DFT results

When Tl2Cu2SnTe4 (Fmm2) is calculated with HSE06, the calculated electronic band gap is 0.82 eV.

When La3Ni6Zn5 (Immm) is calculated with r²SCAN+rVV10, the elongation of the equilibrium morphology is 1.11, the degree of flatness of the equilibrium particle shape is 1.077, the dominant facet family's share of the equilibrium crystal shape (ECS) area is 32 %, the area-averaged γ of the equilibrium crystal shape (ECS) is 1.41 J/m², the nanoparticle formation energy (size 5 nm) is -0.147 eV/atom and the particle sphericity from the Wulff construction is 0.95.